Relaxed structures from a DFT study of Cd on Ga's site at the Ga core of the 90° Shockley partial in GaSb (F-43m)

They can include metastable forms and reference structures, such as a clean host or a free molecule. Learned potentials proposed many of the starting structures, and made any amorphous part.

The defect in the dipole's cell (CdGa287Sb288, charge -1), relaxed in r2SCAN:
576
Lattice="21.2393 -21.3152 0.0118 23.7565 21.3152 -0.032 0 0 17.3492" pbc="T T T"
Sb 22.124 -18.209 0.013
Ga 24.603 -17.316 0.007
Sb 24.494 -14.658 0.007
Sb 16.976 -14.639 0.01
Ga 19.487 -13.751 0.012
Sb 11.881 -11.092 0.019
Sb 19.446 -11.088 0.008
Ga 21.956 -10.208 0.005
Sb 29.424 -7.568 -0.005
Sb 21.985 -7.547 0.005
Ga 24.492 -6.657 0.001
Ga 31.914 -6.706 0.016
Ga 9.295 -6.626 0.015
Ga 16.982 -6.643 -0.001
Sb 31.96 -4.056 0.013
Sb 9.206 -3.969 0.019
Sb 24.61 -3.995 0
Ga 4.148 -3.101 0.019
Ga 19.653 -3.105 -0.002
Ga 27.12 -3.096 -0.007
Sb 20.003 -0.457 -0.008
Ga 1.224 0.446 0.036
Sb 22.851 3.104 -0.004
Sb 38.35 3.063 0.006
Sb 15.514 3.244 -0.002
Ga 25.374 4.011 -0.004
Ga 40.848 4.017 -0.01
Ga 17.991 4.054 0.006
Sb 33.098 6.606 0.022
Sb 18.067 6.689 0.006
Sb 25.496 6.668 -0.002
Ga 28.018 7.548 0.002
Ga 35.629 7.527 -0.006
Ga 20.548 7.566 -0.001
Sb 13.125 10.188 -0.014
Sb 20.574 10.213 0.002
Sb 28.058 10.21 -0.002
Ga 15.608 11.051 0.027
Ga 23.059 11.11 -0.007
Ga 30.575 11.096 0.012
Sb 23.021 13.766 -0.009
Sb 30.548 13.763 -0.005
Ga 18.051 14.579 -0.014
Ga 25.513 14.66 -0.012
Sb 25.407 17.316 -0.017
Ga 20.4 18.186 -0.016
Sb 3.765 -0.448 0.096
Ga 8.594 0.409 0.094
Ga 33.074 3.913 0.067
Sb 15.581 13.686 0.067
Ga 34.457 -3.262 0.182
Ga 14.916 0.687 0.347
Sb 34.973 -0.685 0.679
Ga 12.652 0.657 1.416
Sb 37.607 -0.648 1.929
Sb 13.245 -3.889 2.031
Sb 11.878 3.163 2.043
Ga 13.182 -6.568 2.106
Ga 15.866 -3.045 2.145
Sb 31.102 -0.496 2.12
Sb 23.73 -0.443 2.145
Ga 26.28 0.462 2.091
Ga 42.507 0.47 2.143
Ga 7.042 4.047 2.111
Ga 14.291 4.147 2.138
Ga 9.413 7.605 2.112
Ga 24.117 18.195 2.149
Sb 18.389 -18.193 2.179
Ga 20.881 -17.295 2.181
Sb 20.756 -14.642 2.176
Sb 28.192 -14.627 2.153
Ga 15.659 -13.795 2.179
Ga 23.251 -13.76 2.171
Sb 15.653 -11.107 2.169
Sb 23.204 -11.103 2.169
Sb 30.622 -11.087 2.154
Ga 33.124 -10.284 2.162
Ga 10.623 -10.161 2.194
Ga 18.178 -10.208 2.179
Ga 25.694 -10.208 2.169
Sb 33.111 -7.659 2.166
Sb 25.716 -7.555 2.168
Sb 10.635 -7.466 2.179
Sb 18.213 -7.535 2.184
Ga 20.741 -6.658 2.176
Ga 28.208 -6.674 2.161
Sb 5.452 -3.969 2.197
Sb 20.866 -3.995 2.18
Sb 28.302 -4.017 2.161
Ga 38 -3.261 2.167
Ga 30.795 -3.154 2.185
Ga 23.392 -3.093 2.165
Ga 7.96 -3.02 2.227
Sb 16.41 -0.425 2.232
Ga 18.903 0.444 2.198
Sb 4.6 3.101 2.169
Sb 19.15 3.101 2.174
Sb 26.637 3.108 2.15
Ga 36.937 3.861 2.168
Ga 21.644 4 2.17
Ga 29.207 3.97 2.159
Sb 29.295 6.644 2.161
Sb 36.885 6.57 2.155
Sb 21.763 6.657 2.168
Sb 14.352 6.758 2.172
Ga 31.84 7.508 2.205
Ga 16.846 7.561 2.176
Ga 24.259 7.563 2.167
Sb 16.853 10.194 2.19
Sb 24.302 10.222 2.166
Sb 31.868 10.202 2.178
Ga 19.328 11.089 2.171
Ga 26.806 11.117 2.165
Sb 19.287 13.735 2.17
Sb 26.784 13.779 2.161
Ga 21.76 14.637 2.161
Ga 29.293 14.683 2.168
Sb 21.648 17.289 2.151
Sb 23.765 20.852 2.159
Ga 35.585 -6.812 2.276
Ga 5.057 0.452 2.257
Sb 34.289 3.01 2.289
Sb 35.558 -4.182 2.371
Sb 7.636 -0.36 2.417
Ga 33.549 0.443 2.601
Sb 12.703 -0.383 3.922
Ga 12.091 -2.978 4.239
Sb 41.219 -0.466 4.245
Ga 29.874 0.449 4.242
Ga 38.651 0.451 4.203
Ga 10.675 4.108 4.237
Sb 16.973 -14.655 4.34
Sb 24.482 -14.657 4.344
Ga 19.485 -13.762 4.342
Ga 26.962 -13.772 4.335
Sb 19.45 -11.102 4.34
Sb 26.907 -11.124 4.336
Ga 14.399 -10.168 4.334
Ga 21.959 -10.218 4.338
Ga 29.385 -10.247 4.328
Sb 21.991 -7.558 4.336
Sb 29.378 -7.616 4.334
Sb 14.418 -7.479 4.31
Ga 31.878 -6.847 4.334
Ga 24.492 -6.658 4.333
Sb 31.879 -4.231 4.33
Sb 24.61 -4.001 4.328
Ga 19.627 -3.087 4.348
Ga 27.113 -3.106 4.326
Sb 27.386 -0.452 4.3
Ga 1.232 0.457 4.332
Sb 15.441 3.101 4.282
Sb 22.873 3.106 4.333
Sb 38.319 3.096 4.322
Sb 8.207 3.23 4.323
Ga 17.925 3.983 4.337
Ga 25.397 4.009 4.323
Ga 40.844 4.003 4.307
Sb 18.035 6.637 4.342
Sb 10.653 6.737 4.26
Sb 25.517 6.673 4.328
Ga 20.522 7.532 4.335
Ga 35.631 7.508 4.336
Ga 13.126 7.599 4.338
Ga 28.039 7.565 4.326
Sb 13.116 10.223 4.343
Sb 20.558 10.184 4.334
Sb 28.089 10.238 4.327
Ga 23.042 11.093 4.335
Ga 30.612 11.148 4.337
Sb 23.007 13.749 4.331
Sb 30.622 13.836 4.328
Ga 18.049 14.598 4.347
Ga 25.497 14.641 4.327
Sb 25.38 17.296 4.319
Ga 20.404 18.199 4.314
Sb 22.129 -18.203 4.351
Ga 24.608 -17.307 4.35
Sb 11.884 -11.109 4.354
Ga 16.962 -6.611 4.353
Ga 9.392 -6.493 4.357
Sb 39.21 -4.07 4.361
Sb 17.054 -3.938 4.363
Sb 9.416 -3.783 4.357
Ga 4.109 -3.116 4.352
Sb 3.736 -0.459 4.356
Sb 20.003 -0.441 4.413
Ga 15.186 0.428 4.402
Ga 22.548 0.454 4.355
Sb 30.435 3.065 4.356
Sb 33.093 6.594 4.405
Ga 15.616 11.032 4.367
Sb 15.599 13.659 4.406
Ga 34.29 -3.287 4.537
Ga 33.057 3.898 4.464
Ga 8.789 0.659 4.668
Sb 33.805 -0.693 5.055
Ga 11.064 0.642 5.695
Sb 31.156 -0.666 6.262
Sb 37.665 -0.501 6.438
Ga 42.477 0.454 6.419
Sb 11.815 3.133 6.385
Sb 18.36 -18.205 6.514
Ga 20.859 -17.308 6.518
Sb 20.74 -14.652 6.517
Sb 28.188 -14.616 6.521
Ga 15.71 -13.752 6.51
Ga 23.237 -13.769 6.515
Sb 15.682 -11.085 6.493
Sb 23.19 -11.112 6.512
Sb 30.629 -11.106 6.491
Ga 33.115 -10.253 6.524
Ga 10.626 -10.167 6.522
Ga 18.201 -10.2 6.508
Ga 25.68 -10.219 6.501
Sb 25.696 -7.569 6.505
Sb 33.106 -7.626 6.531
Sb 10.637 -7.472 6.521
Sb 18.236 -7.538 6.502
Ga 20.759 -6.66 6.505
Ga 28.187 -6.705 6.503
Ga 13.176 -6.558 6.497
Sb 28.251 -4.062 6.504
Sb 5.427 -4.001 6.508
Sb 20.885 -4.002 6.5
Sb 13.224 -3.867 6.492
Ga 30.741 -3.266 6.477
Ga 37.959 -3.166 6.51
Ga 23.41 -3.1 6.501
Ga 7.924 -3.044 6.503
Sb 23.763 -0.453 6.51
Ga 26.265 0.48 6.491
Sb 4.596 3.113 6.512
Sb 19.133 3.093 6.508
Sb 26.62 3.123 6.503
Ga 14.301 3.998 6.467
Ga 21.64 3.989 6.497
Ga 29.169 4.008 6.496
Ga 37.04 3.99 6.527
Ga 7.046 4.062 6.523
Sb 14.326 6.65 6.486
Sb 21.758 6.65 6.502
Sb 29.282 6.672 6.505
Sb 36.952 6.656 6.503
Ga 16.812 7.521 6.511
Ga 24.259 7.548 6.497
Ga 31.819 7.547 6.54
Ga 9.429 7.57 6.451
Sb 16.839 10.164 6.533
Sb 24.3 10.208 6.499
Sb 31.861 10.227 6.515
Ga 19.32 11.057 6.503
Ga 26.805 11.098 6.497
Sb 19.293 13.703 6.5
Sb 26.774 13.759 6.493
Ga 21.756 14.641 6.497
Ga 29.28 14.656 6.49
Sb 21.648 17.299 6.488
Ga 24.119 18.204 6.486
Sb 23.777 20.865 6.46
Ga 35.592 -6.802 6.58
Sb 35.564 -4.172 6.646
Ga 15.822 -3.01 6.557
Sb 7.333 -0.428 6.593
Ga 4.849 0.45 6.552
Ga 18.708 0.448 6.578
Sb 34.519 3.063 6.634
Sb 16.117 -0.353 6.731
Ga 35.236 0.49 6.939
Sb 11.05 -0.425 8.19
Ga 30.134 0.452 8.542
Sb 14.455 -7.535 8.633
Ga 11.712 -3.013 8.559
Sb 27.549 -0.454 8.597
Sb 41.38 -0.466 8.631
Ga 38.897 0.435 8.563
Sb 30.472 3.094 8.637
Ga 10.695 4.074 8.583
Sb 10.646 6.705 8.618
Sb 22.121 -18.207 8.687
Ga 24.6 -17.31 8.691
Sb 24.489 -14.653 8.682
Sb 16.977 -14.641 8.688
Ga 19.487 -13.751 8.69
Ga 26.956 -13.718 8.676
Sb 11.883 -11.096 8.695
Sb 19.446 -11.089 8.686
Sb 26.919 -11.076 8.673
Ga 14.412 -10.206 8.663
Ga 21.956 -10.208 8.683
Ga 29.411 -10.209 8.658
Sb 29.424 -7.564 8.671
Sb 21.985 -7.547 8.684
Ga 24.492 -6.657 8.678
Ga 31.914 -6.702 8.691
Ga 9.304 -6.624 8.69
Ga 16.988 -6.648 8.674
Sb 31.961 -4.052 8.689
Sb 39.203 -4.1 8.655
Sb 9.209 -3.962 8.689
Sb 17.112 -3.987 8.672
Sb 24.61 -3.995 8.678
Ga 4.139 -3.105 8.689
Ga 19.662 -3.109 8.673
Ga 27.119 -3.094 8.67
Sb 20.037 -0.464 8.671
Ga 1.206 0.447 8.697
Ga 8.579 0.428 8.742
Ga 22.54 0.458 8.655
Sb 8.268 3.109 8.665
Sb 22.858 3.106 8.672
Sb 38.35 3.064 8.681
Sb 15.527 3.24 8.674
Ga 33.074 3.912 8.743
Ga 25.379 4.013 8.671
Ga 40.848 4.016 8.667
Ga 18.002 4.059 8.674
Sb 33.098 6.605 8.698
Sb 18.068 6.691 8.68
Sb 25.5 6.67 8.673
Ga 13.13 7.549 8.653
Ga 28.021 7.55 8.677
Ga 35.629 7.525 8.669
Ga 20.55 7.567 8.672
Sb 13.122 10.178 8.659
Sb 20.572 10.213 8.677
Sb 28.062 10.213 8.673
Ga 15.605 11.043 8.7
Ga 23.058 11.109 8.667
Ga 30.579 11.099 8.686
Sb 15.579 13.681 8.741
Sb 23.019 13.763 8.665
Sb 30.553 13.767 8.67
Ga 18.049 14.575 8.661
Ga 25.51 14.656 8.663
Sb 25.401 17.311 8.654
Ga 20.398 18.184 8.659
Sb 3.736 -0.454 8.751
Ga 34.459 -3.262 8.859
Ga 14.977 0.675 8.975
Sb 34.976 -0.684 9.359
Ga 12.689 0.643 9.939
Sb 37.611 -0.651 10.6
Sb 13.239 -3.89 10.67
Sb 11.886 3.118 10.713
Sb 28.191 -14.62 10.824
Sb 15.652 -11.108 10.848
Sb 23.204 -11.103 10.847
Sb 30.626 -11.1 10.821
Ga 33.124 -10.286 10.835
Ga 25.693 -10.207 10.848
Sb 33.111 -7.661 10.839
Sb 25.715 -7.554 10.845
Ga 28.208 -6.673 10.838
Ga 13.18 -6.568 10.754
Sb 28.301 -4.016 10.838
Ga 38 -3.264 10.842
Ga 23.39 -3.092 10.843
Ga 15.857 -3.037 10.812
Sb 31.099 -0.495 10.795
Sb 23.73 -0.443 10.829
Ga 26.278 0.463 10.77
Ga 42.513 0.47 10.819
Sb 4.606 3.103 10.844
Sb 19.151 3.105 10.847
Sb 26.635 3.109 10.828
Ga 36.935 3.861 10.843
Ga 21.644 4.003 10.843
Ga 29.206 3.969 10.835
Ga 7.048 4.059 10.814
Ga 14.287 4.132 10.814
Sb 29.295 6.644 10.837
Sb 36.885 6.57 10.831
Sb 14.349 6.746 10.846
Sb 21.763 6.658 10.841
Ga 9.421 7.587 10.782
Ga 24.259 7.563 10.841
Sb 24.301 10.221 10.84
Ga 19.326 11.087 10.846
Ga 26.805 11.115 10.839
Sb 19.287 13.734 10.844
Sb 26.781 13.776 10.835
Ga 21.76 14.637 10.836
Ga 29.288 14.679 10.841
Sb 21.65 17.289 10.825
Ga 24.119 18.196 10.824
Sb 23.774 20.854 10.836
Sb 18.389 -18.194 10.856
Ga 20.881 -17.296 10.859
Sb 20.756 -14.643 10.853
Ga 15.66 -13.795 10.856
Ga 23.251 -13.76 10.851
Ga 10.622 -10.16 10.867
Ga 18.177 -10.207 10.857
Sb 10.635 -7.466 10.854
Sb 18.212 -7.534 10.864
Ga 35.585 -6.814 10.949
Ga 20.74 -6.658 10.854
Sb 5.444 -3.976 10.868
Sb 20.864 -3.994 10.862
Ga 30.795 -3.153 10.861
Ga 7.95 -3.033 10.896
Sb 16.43 -0.421 10.899
Ga 5.034 0.45 10.895
Ga 18.916 0.449 10.859
Ga 31.839 7.508 10.879
Ga 16.841 7.556 10.851
Sb 16.851 10.19 10.863
Sb 31.867 10.202 10.853
Sb 35.558 -4.184 11.046
Sb 7.594 -0.383 11.036
Sb 34.287 3.009 10.965
Ga 33.547 0.443 11.278
Sb 12.712 -0.43 12.406
Ga 12.105 -2.984 12.884
Sb 41.225 -0.464 12.922
Ga 29.872 0.449 12.919
Ga 38.652 0.45 12.88
Ga 10.689 4.069 12.936
Sb 10.656 6.71 12.927
Sb 22.133 -18.206 13.026
Ga 24.613 -17.313 13.028
Sb 16.973 -14.653 13.018
Sb 24.488 -14.662 13.019
Ga 19.486 -13.763 13.019
Ga 26.968 -13.776 13.014
Sb 11.882 -11.105 13.029
Sb 19.449 -11.101 13.017
Sb 26.909 -11.128 13.012
Ga 29.389 -10.255 12.997
Ga 14.395 -10.155 13.006
Ga 21.958 -10.217 13.015
Sb 21.989 -7.558 13.014
Sb 29.38 -7.622 13.005
Sb 14.406 -7.463 12.979
Ga 31.879 -6.85 13.008
Ga 24.491 -6.658 13.011
Ga 16.952 -6.601 13.027
Ga 9.387 -6.48 13.027
Sb 31.879 -4.233 13.003
Sb 39.213 -4.069 13.036
Sb 24.608 -4.001 13.006
Sb 17.037 -3.927 13.04
Sb 9.419 -3.771 13.027
Ga 4.115 -3.113 13.028
Ga 19.613 -3.08 13.023
Ga 27.111 -3.106 13.002
Sb 3.761 -0.454 13.033
Sb 27.384 -0.452 12.979
Ga 15.142 0.414 13.039
Ga 1.253 0.455 13.009
Ga 22.532 0.455 13.034
Sb 15.428 3.096 12.965
Sb 22.866 3.106 13.009
Sb 30.434 3.065 13.032
Sb 38.319 3.096 12.996
Sb 8.219 3.18 12.989
Ga 17.912 3.98 13.008
Ga 25.392 4.008 12.999
Ga 40.844 4.003 12.984
Sb 18.034 6.637 13.017
Sb 25.514 6.673 13.003
Ga 20.52 7.531 13.008
Ga 35.63 7.511 13.01
Ga 13.121 7.595 13.01
Ga 28.037 7.565 13.001
Sb 13.116 10.219 13.014
Sb 20.558 10.185 13.009
Sb 28.087 10.238 13.002
Ga 15.616 11.031 13.04
Ga 23.043 11.094 13.009
Ga 30.61 11.151 13.011
Sb 23.008 13.75 13.005
Sb 30.621 13.839 13.002
Ga 18.05 14.598 13.022
Ga 25.498 14.644 13.001
Sb 25.385 17.299 12.994
Ga 20.406 18.2 12.989
Sb 19.981 -0.433 13.094
Ga 33.056 3.9 13.139
Sb 33.092 6.595 13.079
Sb 15.6 13.658 13.08
Ga 34.289 -3.289 13.212
Ga 8.83 0.574 13.227
Sb 33.802 -0.694 13.73
Cd 11.161 0.552 14.434
Sb 31.154 -0.669 14.936
Sb 37.663 -0.501 15.113
Ga 42.489 0.454 15.097
Sb 11.857 3.183 15.104
Ga 14.307 4.052 15.143
Ga 9.436 7.564 15.115
Sb 23.795 20.87 15.14
Sb 18.363 -18.206 15.189
Ga 20.862 -17.311 15.192
Sb 20.743 -14.654 15.192
Sb 28.2 -14.635 15.193
Ga 23.242 -13.773 15.189
Ga 15.707 -13.743 15.185
Sb 15.676 -11.073 15.169
Sb 23.192 -11.115 15.187
Sb 30.631 -11.111 15.161
Ga 33.116 -10.255 15.195
Ga 10.623 -10.16 15.195
Ga 18.197 -10.195 15.182
Ga 25.682 -10.223 15.176
Sb 25.697 -7.573 15.18
Sb 33.107 -7.628 15.204
Sb 10.631 -7.465 15.193
Sb 18.228 -7.532 15.176
Ga 20.753 -6.656 15.179
Ga 28.189 -6.711 15.175
Ga 13.165 -6.536 15.168
Sb 28.252 -4.067 15.177
Sb 5.436 -3.994 15.186
Sb 20.876 -3.998 15.174
Sb 13.199 -3.844 15.178
Ga 30.741 -3.27 15.152
Ga 37.959 -3.166 15.185
Ga 23.403 -3.099 15.176
Ga 7.931 -3.031 15.182
Ga 15.795 -2.998 15.233
Sb 23.751 -0.451 15.188
Ga 4.882 0.44 15.242
Ga 26.257 0.48 15.168
Sb 4.608 3.104 15.185
Sb 19.118 3.092 15.182
Sb 26.616 3.123 15.178
Ga 7.066 4.039 15.183
Ga 21.628 3.987 15.173
Ga 29.167 4.008 15.171
Ga 37.04 3.99 15.202
Sb 21.754 6.648 15.177
Sb 14.349 6.688 15.16
Sb 29.28 6.671 15.18
Sb 36.952 6.658 15.177
Ga 16.829 7.546 15.186
Ga 24.255 7.547 15.171
Ga 31.817 7.548 15.215
Sb 16.85 10.183 15.208
Sb 24.298 10.208 15.174
Sb 31.859 10.229 15.189
Ga 19.33 11.069 15.178
Ga 26.803 11.1 15.171
Sb 19.3 13.713 15.175
Sb 26.774 13.761 15.167
Ga 21.762 14.648 15.172
Ga 29.28 14.662 15.164
Sb 21.655 17.305 15.164
Ga 24.127 18.209 15.163
Ga 35.593 -6.803 15.253
Sb 35.564 -4.173 15.32
Sb 7.369 -0.415 15.256
Ga 18.652 0.452 15.252
Sb 34.519 3.064 15.307
Sb 16.045 -0.337 15.408
Ga 35.231 0.49 15.612
Sb 11.066 -0.468 17.04
Ga 38.895 0.433 17.239
Ga 30.136 0.452 17.217
Ga 26.964 -13.73 17.344
Sb 26.923 -11.086 17.346
Ga 14.407 -10.191 17.341
Ga 29.412 -10.214 17.329
Sb 14.443 -7.514 17.311
Sb 39.204 -4.097 17.33
Sb 17.103 -3.982 17.34
Ga 11.709 -3.028 17.298
Sb 27.551 -0.455 17.268
Sb 41.38 -0.465 17.304
Ga 22.518 0.457 17.329
Sb 8.294 3.099 17.334
Sb 30.473 3.094 17.31
Ga 10.702 4.12 17.251
Sb 10.643 6.738 17.304
Ga 13.133 7.561 17.326
